DFT results

[rev-vdW-DF2] atomic F adsorbed on Si-terminated tetragonal WSi2(112) precovered with 14.5 F per nm², 1.24 nm² cell (remark: the surface itself rearranges; the layer rearranges into a lower form than its reference; may include a further rebuilding of the surface): shortest interfacial F–Si bond, adsorbate F to surface Si = 1.58 Å